Formula & Symmetry & Theory & Remark & ΔHf [eV per atom] & experimental value \\
\hline
CuCo6 & Cmcm, orthorhombic & MS2 & doubtful: it includes the strain energy of another functional's geometry & 0.20 & - \\
Mo3W5N8 & P-3m1 & PET-OMat-S (machine-learned potential) & doubtful: the cells may differ in a second way, such as a distortion that only some of them made, so their differences needn't come from the stated change & -0.36 & - \\
HfZrGe2S8 & P422 & DFT (PBE) & doubtful: it includes the strain energy of another functional's geometry & -0.80 & - \\
GaSn2N & P63/mmc, hexagonal & PET-OMAD-S (machine-learned potential) & - & 0.26 & - \\
NaInF4 & R-3m, rhombohedral & DFT (LDA) & - & -2.79 & - \\
Heusler CuRh2Sn & Fm-3m & PW91 & - & -0.32 & - \\
β-cristobalite SiO2 & I-42d, tetragonal & DFT (PBEsol) & - & -2.77 & SiO2 (alpha, P3121): formation enthalpy = -910.94 kJ/mol (298 K) \\
NiBr2 & P42/mnm & rev-vdW-DF2 & doubtful: a missing or small moment may come from starting with too little spin, or none & -0.53 & NiBr2 (R-3m): formation enthalpy = -212.1 kJ/mol (298.15 K) \\